DFT results

Hf2ZrRh (space group P4/mmm), -1.6% uniaxial strain along [110] | HSEsol+SOC | density of electronic states g(E) within roughly 0.2 eV on either side of the Fermi level 0.673 states/eV per atom | average electron speed at the Fermi level 4.077 10⁵ m/s | strain energy per atom 2.497 meV atom⁻¹ | σ_uniaxial (tensile > 0) -2.534 GPa
CoAlGe (space group P4/nmm, #129), -1% (110) biaxial strain | PBEsol | density of electronic states g(E) within roughly 0.2 eV on either side of the Fermi level 0.468 states/eV per atom | spin polarization near EF 20.12 % | maximum spin magnetic moment on a single atom 0.403 Bohr magnetons | strain energy per atom 2.365 meV atom⁻¹ | average of the two in-plane principal stresses (tension taken as positive) -2.922 GPa
CaMgPd₂Si₂ (space group P3̄m1, #164) | PBEsol | density of electronic states g(E) within roughly 0.2 eV on either side of the Fermi level 0.420 states/eV per atom | Voigt–Reuss–Hill shear modulus 41.85 GPa | E_VRH 108.2 GPa | elastic stiffness c11 192.3 GPa | elastic stiffness c12 79.63 GPa | elastic stiffness c13 44.02 GPa
Ca₂CdIn (space group P4/mmm, #123) | r2SCAN | density of electronic states g(E) within roughly 0.2 eV on either side of the Fermi level 0.509 states/eV per atom | average electron speed at the Fermi level 6.471 10⁵ m/s | Drude ħω_p (rms average over x, y and z) 5.551 eV | in-plane Drude plasma frequency 5.906 eV | ωp ∥ c 4.763 eV | ⟨ρλ⟩ (orientational average) 13.94 10⁻¹⁶ Ω m²
Lu₂AsBi (space group R3̄m, #166), -1.2% (0001) biaxial strain | HSE06 | density of electronic states g(E) within roughly 0.2 eV on either side of the Fermi level 0.126 states/eV per atom | strain energy per atom 2.922 meV atom⁻¹ | average of the two in-plane principal stresses (tension taken as positive) -1.491 GPa
V₃Ag (space group Cmmm, #65), at the lattice parameters of V₃Zn | MS-B86bl | density of electronic states g(E) within roughly 0.2 eV on either side of the Fermi level 0.891 states/eV per atom | average electron speed at the Fermi level 3.245 10⁵ m/s
HfPtNiZn (space group F-43m) | HSE06 | density of electronic states g(E) within roughly 0.2 eV on either side of the Fermi level 0.443 states/eV per atom | average electron speed at the Fermi level 6.731 10⁵ m/s
Hf₂GaN (space group R3m, #160), under 2.5 GPa | LDA | density of electronic states g(E) within roughly 0.2 eV on either side of the Fermi level 0.346 states/eV per atom | average electron speed at the Fermi level 5.057 10⁵ m/s
Cu₂AgAlS₄ (space group I4̄2m, #121) | r2SCAN | density of electronic states g(E) within roughly 0.2 eV on either side of the Fermi level 0.760 states/eV per atom
ScPtCoIn (space group F-43m) | GAM | density of electronic states g(E) within roughly 0.2 eV on either side of the Fermi level 0.380 states/eV per atom | average electron speed at the Fermi level 5.105 10⁵ m/s | spin polarization near EF 30.81 % | Voigt–Reuss–Hill shear modulus 67.44 GPa | E_VRH 169.0 GPa | elastic stiffness c11 169.1 GPa
Ta₂V₅ (space group I4/mmm, #139), at the lattice parameters of Ta₂Nb₅ | HSE06 | density of electronic states g(E) within roughly 0.2 eV on either side of the Fermi level 1.265 states/eV per atom
TiRhAl₅ (space group P4/mmm, #123) | PBEsol | density of electronic states g(E) within roughly 0.2 eV on either side of the Fermi level 0.392 states/eV per atom | Voigt–Reuss–Hill shear modulus 68.89 GPa | E_VRH 173.8 GPa | elastic stiffness c11 224.4 GPa | elastic stiffness c12 50.70 GPa | elastic stiffness c13 81.40 GPa